Hf(HN(CH3)2)(N(CH3)2)(NH2) adsorbed on Hf/N-terminated HfN(100)
functional: rev-vdW-DF2
closest Hf(ads)–N(surf) contact: 2.12 angstrom
nearest-neighbor distance from adsorbate Hf to surface Hf: 3.10 angstrom
closest N(ads)–Hf(surf) contact: 2.31 angstrom
longest intra-adsorbate Hf-N bond length: 2.43 angstrom
longest intra-adsorbate C-N bond length: 1.48 angstrom